Calculations on the gas-phase dissociative ionization e⁻ + SiCl2(thf) → SiCl2 + THF⁺ + 2 e⁻ (thf: tetrahydrofuran) with ωB97M-V//ωB97X-D3(BJ) (remark: not checked against measurements) yield a thermodynamic energy threshold E_thr at 0 K of 10.03 eV.
With ωB97M-V//ωB97X-D3(BJ), we obtain for the gas-phase dissociative ionization e⁻ + Ga(EtCp)Me → GaMe⁺ + EtCp + 2 e⁻ (remark: not checked against measurements) a thermodynamic energy threshold E_thr at 0 K of 8.94 eV.
With r2SCAN-D4//ωB97X-D3(BJ), we obtain for the gas-phase ion-pair formation e⁻ + AuMe(NH3) → Au(NH3)⁺ + CH3⁻ + e⁻ (remark: not checked against measurements) a thermodynamic energy threshold E_thr at 0 K of 10.37 eV.
Calculations on ion-pair production in the gas phase (e + CF3OCHF2 → CF3OCHF⁺ + F⁻ + e) (parent molecule: difluoromethyl trifluoromethyl ether) with CCSD(T)//ωB97X-D3(BJ) (remark: not checked against measurements) yield a thermodynamic energy threshold E_thr at 0 K of 9.81 eV.
With B2GP-PLYP-D3(BJ)//ωB97X-D3(BJ), we obtain for the gas-phase dissociative electron attachment e⁻ + Hf(MeCp)Me → Hf(MeCp)⁻ + CH3 (remark: not checked against measurements; a ground state's spin is unsure; spin-contaminated) a thermodynamic energy threshold E_thr at 0 K of 2.81 eV.
With B2GP-PLYP-D3(BJ)//ωB97X-D3(BJ), we obtain for the gas-phase dissociative electron attachment e⁻ + InFBr → InBr + F⁻ (remark: not checked against measurements) a thermodynamic energy threshold E_thr at 0 K of -0.69 eV.
With B2GP-PLYP-D3(BJ)//ωB97X-D3(BJ), we obtain for ion-pair production in the gas phase (e + CrO2(OH) → CrO(OH)⁺ + O⁻ + e) (remark: not checked against measurements; the double hybrid and the other functionals disagree; spin-contaminated) a thermodynamic energy threshold E_thr at 0 K of 10.94 eV.
With r2SCAN-D4//ωB97X-D3(BJ), we obtain for the gas-phase ion-pair formation e⁻ + SiMe(OEt)2 → Si(OEt)2⁺ + CH3⁻ + e⁻ (remark: not checked against measurements) a thermodynamic energy threshold E_thr at 0 K of 9.94 eV.